{"compound": "BaReO3", "space_group": "Pm-3m", "system": "P substituting for O, 1 in 24", "method": "r2SCAN meta-GGA", "remark": "doubtful", "density of states N(E) averaged over approximately EF ± 0.4 eV [states/eV per atom]": 0.535}
{"compound": "WMoO₂S₂", "space_group": "P6̄m2, No. 187", "system": "under -1% of biaxial strain in the (0001) plane (on the ordered crystal's own axes)", "method": "DFT-LDA", "density of states N(E) averaged over approximately EF ± 0.4 eV [states/eV per atom]": 0.153}
{"compound": "TiHf₂NbO₈", "space_group": "C2/m, No. 12", "method": "DFT (PBE)", "remark": "doubtful", "density of states N(E) averaged over approximately EF ± 0.4 eV [states/eV per atom]": 0.296, "degree of spin polarisation around EF [%]": 63.14}
{"compound": "CrSi2", "space_group": "I4/mmm", "system": "Re substituting for Cr, 1 in 9", "method": "r2SCAN meta-GGA", "density of states N(E) averaged over approximately EF ± 0.4 eV [states/eV per atom]": 0.124}
{"compound": "GeSi₂C₂Sn", "space_group": "P3m1, No. 156", "system": "neutral Sn self-interstitial (Snᵢ), 24-atom cell", "method": "DFT (PBE)", "remark": "doubtful", "density of states N(E) averaged over approximately EF ± 0.4 eV [states/eV per atom]": 0.169}
{"compound": "WRuP₂", "space_group": "Pmn2₁, No. 31", "method": "DFT (PBE)", "density of states N(E) averaged over approximately EF ± 0.4 eV [states/eV per atom]": 0.611}
{"compound": "LiNiAl2", "space_group": "Fm-3m", "method": "r2SCAN meta-GGA", "density of states N(E) averaged over approximately EF ± 0.4 eV [states/eV per atom]": 0.237}
{"compound": "molybdenum mononitride (MoN)", "space_group": "P6₃/mmc, No. 194", "system": "substitutional S on the N site (S_{N}), 1 in 16", "method": "DFT (PBEsol)", "density of states N(E) averaged over approximately EF ± 0.4 eV [states/eV per atom]": 0.467}